DFT results

According to rev-vdW-DF2//r2SCAN+rVV10, the etch step (*NH)2(*O)SiF + H(g) → (*NH)2SiHF + *O• (H• breaking the Si-O back bond, from the Si side; NH in place of two of the site's O neighbours) on α-cristobalite SiO2(101) with 4.9 single silanols per nm² (1.63 nm² cell) (remark: not checked against measurements) has a reactant adsorption energy (negative if bound) of -0.09 eV and a product energy minus the sum of the isolated reactant energies of 1.84 eV. At the r2SCAN+rVV10 level, the etch step Cl2(g) → Cl (on the site's neighbour Ge) + Cl (on the site's own Si), with the surface's Si-Ge parted (the first reaction of Cl2 near the Si-Si back bond of (*Ge)(*GeH)(*Si)SiH) on (2×1)-reconstructed Si₀.₅Ge₀.₅(100) surface with each dimer atom terminated by one hydrogen atom (at a site with one Si that starts bonded to H at 1.49, Si at 2.36, Ge at 2.40 and Ge at 2.45 Å, 1.22 nm² cell) (remark: not checked against measurements; one random arrangement of the alloy) shows a reactant adsorption energy (negative if bound) of -0.27 eV and a product energy minus the sum of the isolated reactant energies of -3.27 eV. According to rev-vdW-DF2//r2SCAN+rVV10, the etch step (*Si)3SiCl + H2O(g) → (*Si)3Si(OH) + HCl(g) (H2O replacing Cl) on Si(111), with one Cl on each top Si atom (1.15 nm² cell) (remark: not checked against measurements) has a reactant adsorption energy (negative if bound) of -0.11 eV, an energy of reaction for infinitely separated reactants and products of 0.14 eV, a ΔE (separated reactants → adsorbed products) of -0.12 eV and a desorption energy E_des of the volatile product of 0.25 eV. At the rev-vdW-DF2//r2SCAN+rVV10 level, the reaction O-H* + Si(NCO)4 → O-Si(NCO)3* + HNCO (first ligand exchange) on hydroxylated α-Al2O3(0001), with 15.3 bridging OH per nm² (1.37 nm² cell) (remark: not checked against measurements) shows a reactant adsorption energy (negative if bound) of -0.83 eV, an energy of reaction ΔEr (reactants and products both separated) of -0.59 eV, an energy of reaction ΔEr at the most favourable site studied (reactants and products both separated) of -0.99 eV, an energy of the adsorbed products relative to the separated reactants, prior to desorption of -1.19 eV and an E_des of the gas-phase product of 0.59 eV.